DFT results

formula; space group; theory; stiffness matrix element C11 [GPa]; stiffness matrix element C12 [GPa]; stiffness matrix element C13 [GPa]; stiffness matrix element C33 [GPa]; stiffness matrix element C44 [GPa]; stiffness matrix element C66 [GPa]
tetragonal HfPd₁₂Sn₃; P4/mmm, no. 123; r²SCAN; 242; 140; 136; 240; 81.8; 83.7